First-principles data

r2SCAN+rVV10 predicts that Rb2SnTe3 (P-1, #2) has an average volume per atom of 42.5 Å³ per atom. r2SCANh predicts that B7ClCu16In8PbSe31 (P1, #1) has a magnetization M of 0.00 μB per atom. r2SCAN predicts that Hf4O16SbZr3 (P1, #1) has a mass per unit volume of 8.11 g/cm³, an E_hull (compound itself excluded from the hull) of 53 meV atom⁻¹ and an E_coh of 7.21 eV atom⁻¹. PBEsol predicts that HfTaMoTl (I4/mmm) has a formation energy of -0.03 eV atom⁻¹.